Task: estimate the GGA-PBEsol result for MgTa$_7$O$_{12}$ (space group R3, No. 146).
Answer: lowest plasma frequency of any direction 0.52 eV, highest plasma frequency of any direction 0.99 eV, plasma frequency along a 0.99 eV, plasma frequency along b 0.99 eV, plasma frequency along c 0.52 eV and root-mean-square Fermi velocity 0.85 10⁵ m/s

Task: estimate the r²SCAN result for LiTa$_2$N$_3$ (space group P6$_3$/mcm, No. 193).
Answer: lowest plasma frequency of any direction 1.71 eV, highest plasma frequency of any direction 2.45 eV, plasma frequency along a 2.45 eV, plasma frequency along b 2.45 eV, plasma frequency along c 1.71 eV and root-mean-square Fermi velocity 3.40 10⁵ m/s

Q: What does r²SCAN give for Hf$_5$Al$_6$C$_9$ (space group R$\bar{3}$m, No. 166)?
A: The lowest plasma frequency of any direction is 0.47 eV, the highest plasma frequency of any direction is 4.62 eV, the plasma frequency along a is 4.62 eV, the plasma frequency along b is 4.62 eV, the plasma frequency along c is 0.47 eV and the root-mean-square Fermi velocity is 8.76 10⁵ m/s.

Task: estimate the r²SCAN result for Ta$_8$MoGa$_2$Sn (space group Cccm, No. 66).
Answer: lowest plasma frequency of any direction 2.63 eV, highest plasma frequency of any direction 3.15 eV, plasma frequency along a 2.97 eV, plasma frequency along b 2.63 eV, plasma frequency along c 3.15 eV and root-mean-square Fermi velocity 2.17 10⁵ m/s

Task: estimate the r²SCAN result for Hf$_4$ZrAl$_3$C$_7$ (space group P6$_3$/mmc, No. 194).
Answer: lowest plasma frequency of any direction 0.33 eV, highest plasma frequency of any direction 3.73 eV, plasma frequency along a 3.73 eV, plasma frequency along b 3.73 eV, plasma frequency along c 0.33 eV and root-mean-square Fermi velocity 8.33 10⁵ m/s

Q: What does GGA-PBEsol give for LiNiPtSb (space group P4/nmm)?
A: The lowest plasma frequency of any direction is 4.58 eV, the highest plasma frequency of any direction is 6.01 eV, the plasma frequency along a is 4.58 eV, the plasma frequency along b is 4.58 eV, the plasma frequency along c is 6.01 eV and the root-mean-square Fermi velocity is 5.06 10⁵ m/s.

Task: estimate the r²SCAN result for La$_2$AlBr$_3$ (space group P$\bar{3}$m1, No. 164).
Answer: lowest plasma frequency of any direction 0.01 eV, highest plasma frequency of any direction 2.59 eV, plasma frequency along a 2.59 eV, plasma frequency along b 2.59 eV, plasma frequency along c 0.01 eV and root-mean-square Fermi velocity 3.13 10⁵ m/s

Task: estimate the r²SCAN result for MnCu$_3$ (space group P4/mmm, No. 123).
Answer: lowest plasma frequency of any direction 3.18 eV, highest plasma frequency of any direction 5.88 eV, plasma frequency along a 5.88 eV, plasma frequency along b 5.88 eV, plasma frequency along c 3.18 eV and root-mean-square Fermi velocity 5.85 10⁵ m/s

Q: What does r²SCAN give for NbO$_2$ (space group P2$_1$/c, No. 14)?
A: The lowest plasma frequency of any direction is 2.02 eV, the highest plasma frequency of any direction is 2.83 eV, the plasma frequency along a is 2.08 eV, the plasma frequency along b is 2.67 eV, the plasma frequency along c is 2.82 eV and the root-mean-square Fermi velocity is 2.56 10⁵ m/s.

Q: What does r²SCAN give for Sr$_7$Bi$_2$F$_{10}$ (space group I4/mmm, No. 139)?
A: The lowest plasma frequency of any direction is 0.04 eV, the highest plasma frequency of any direction is 4.18 eV, the plasma frequency along a is 4.18 eV, the plasma frequency along b is 4.18 eV, the plasma frequency along c is 0.04 eV and the root-mean-square Fermi velocity is 10.97 10⁵ m/s.

Task: estimate the r²SCAN+rVV10 result for Cu$_{11}$CoIn$_4$S$_{16}$ (space group P$\bar{4}$m2, No. 115).
Answer: lowest plasma frequency of any direction 2.64 eV, highest plasma frequency of any direction 2.67 eV, plasma frequency along a 2.64 eV, plasma frequency along b 2.64 eV, plasma frequency along c 2.67 eV and root-mean-square Fermi velocity 2.83 10⁵ m/s

Q: What does r²SCAN give for Mg$_3$AlHfTi$_3$N$_8$ (space group R$\bar{3}$m, No. 166)?
A: The lowest plasma frequency of any direction is 3.03 eV, the highest plasma frequency of any direction is 3.09 eV, the plasma frequency along a is 3.09 eV, the plasma frequency along b is 3.09 eV, the plasma frequency along c is 3.03 eV and the root-mean-square Fermi velocity is 4.62 10⁵ m/s.